DFT results

compound	symmetry	case	method	remark	result
dissociation of SnH2Br2 into SnHBr2 and H in the gas phase	-	-	CCSD(T)//ωB97X-D3(BJ)	not checked against measurements	BDE(0 K) 3.01 eV
low-density a-InGaZnO4 (ρ = 5.53 g/cm³)	-	O atom (bonded to 2 In, 1 Ga and 1 Zn; 3.57 Å from the defect) at an O vacancy (charge 0; the missing O was bonded to 2 In and 2 Ga; nearest metals Ga at 1.7 Å, In at 1.8 Å, In at 2.4 Å, Ga at 2.5 Å and In at 3.3 Å)	LAK on r²SCAN geometries	such values missed their lab check; a learned potential made the glass	¹⁷O C_Q 3.50 MHz
4H-silicon carbide	-	Fe dopant on a Si site (FeSi), on the 2b site with 4 C neighbours at a mean 1.89 Å	DD-RSH-CAM	-	closest iron–carbon distance, charge state -2 2.06 Å; displacement of Fe from the lattice site in charge state -2 0.01 Å
amorphous SiO2 with 4.1 OH/nm²	-	band of the bend of OH bonded to Si (the higher in wavenumber of 2 such; one mode per cell) at the reacting site before the step O-SiHCl2* + H2O → O-SiHCl(OH)* + HCl (earlier: SiHCl3 binds at O-H and loses Cl as HCl), 1.5 nm² cell	PBEsol	not checked against measurements; one small patch, and a learned potential made the glass	infrared intensity I⊥ (per cell, field perpendicular to the surface plane) 25 km/mol
aqueous wet-etch step in which two HF together break the Sn-O bond of the SnO2 model Sn(OH)3-OSn(OH)3	-	3 further explicit waters, etchant at 1 mol/L, its parts already together, a path on which the metal first binds the new group	PBE0-D3(BJ)/SMD//B3LYP-D4	this method missed its lab check; the metal has fewer neighbors than in many solids, so may react far more easily than its film; the metal may hold too few waters; ωB97M-V's barriers on metals are below measured ones; forms with a further bridge, which can be much lower, were left out	free energy of activation ΔG_act (25 °C, max. rise from reactants or any prior minimum) 63.7 kJ/mol; log10(k_Eyring/s⁻¹) per bond at 25 °C with 1 mol/L pre-associated etchant 1.6
(Sc, Ta) co-doped monoclinic Hf0.5Zr0.5O2 (P21/c) with 6.25% Sc and 6.25% Ta on the cation sites	-	stress-free, one quasi-random Hf14Zr14Sc2Ta2O64 cell	r²SCAN+rVV10	-	average low-frequency dielectric constant at constant strain 18.9; minimum principal value of the static relative permittivity tensor at fixed strain 15.4; second-largest principal static permittivity at constant strain 19.9; largest principal static dielectric constant at fixed strain 21.5
(110) SrTiO3/LaScO3 perovskite SL	-	1 and 1 cation planes in turn, stress-free, space group P21, pseudocubic axes a ≤ b, single domain at 0 K and fixed strain	LDA	the same calculation in r2SCAN+rVV10 missed its lab check; the cell is polar, so this may be a frozen ferroelectric's response; omits the quantum motion that keeps real SrTiO3 non-polar	minimum eigenvalue of the total (electronic + ionic) dielectric tensor 31.7; second-largest principal static dielectric constant 52.2; largest principal static dielectric constant 58.0
gas-phase reaction Zn(OMe)2 → Zn(OMe) + OMe	-	-	a collision-limit estimate on CCSD(T)//PBE0-D3(BJ)	not checked against measurements	log10(k∞,max/s⁻¹) at 200 °C -21.1; log10(k∞,max/s⁻¹) at 300 °C -14.1; log10(k∞,max/s⁻¹) at 400 °C -9.3
dizirconium silicide	I4/mcm	-	r²SCAN + defect scattering theory	not checked against measurements; this defect holds the excess only above a site fraction of about 7e-05 at 400 °C	ρ0 per at.% excess Zr (dilute limit, Zr_Si antisites) 78.9 μΩ cm
gaseous WFCl4	-	name: tetrachlorofluorotungsten	ωB97M-V//ωB97X-D3(BJ)	-	cation relaxation energy (E_relaxed − E_neutral geometry) -0.34 eV; ΔE for anion relaxation from the neutral equilibrium structure -0.31 eV
bare Mo(110) surface	-	Ru atom (bonded to 4 O) of intact adsorbed RuO4, coverage 0.89 per nm²	PBEsol ΔSCF on r²SCAN+rVV10 geometries	not checked against measurements; partly dissociated, with a bond stretched by over 18%; at best metastable, as a reacted form is lower; less sure for a transition metal in a compound	Ru 3d5/2 CLS relative to Ru coordinated to 4 O in an isolated RuO4 molecule, with the pre-adsorption surface work function added -9.37 eV
bare Ir(111)	-	C atom (in C2H6Si; bonded to 3 H and Si; one of 2 alike) of the adsorbed product of the step SiMe3* → SiMe2* + Me* (earlier: SiMe3(NMe2) dissociates at its bond to NMe2), coverage 0.98 per nm²	RPBE ΔSCF on r²SCAN+rVV10 geometries	its lab check passed, but had no case like this; the product may have lower forms	C 1s BE (vs. EF, one-point calibration to experiment) 283.44 eV
the gas-phase dissociative electron attachment e⁻ + GeF2(NH2)2 → GeF2(NH2) + NH2⁻	-	-	CCSD(T)//ωB97X-D3(BJ)	not checked against measurements	thermochemical reaction threshold ΔE(0 K) 3.21 eV
wurtzite-structure GaN with 33.3% of its cation sites occupied by Lu	-	(0001) film at -1% biaxial strain, one quasi-random Ga32Lu16N48 cell, single domain	r²SCAN	not checked against measurements	C11 266 GPa; C12 136 GPa; C13 121 GPa; C33 243 GPa; C44 65 GPa
cuprous oxide	Pn-3m	Cl at an interstitial site (Cl(i)), with the pure elements as reservoirs	r²SCAN with HSE06 band edges	a lower state may be missing; not checked against measurements	formation energy ΔEf with the Fermi level at the center of the bandgap 0.68 eV; q minimizing the formation energy E_f(q) at EF = Eg/2 above the VBM 0.00 e
a 6-atom Sn cluster on bare β-Mo2N(001)	-	lowest heaped or upright form	PBEsol	-	shortest Sn-Sn internuclear distance in the cluster 2.78 Å; minimum distance to surface Mo atoms 2.80 Å; Q_Bader of the cluster -0.42 e; total Hirshfeld spin moment of the cluster 0.0 μB; E_adh (vs. isolated cluster at its as-adsorbed geometry, positive if bound) 14.06 eV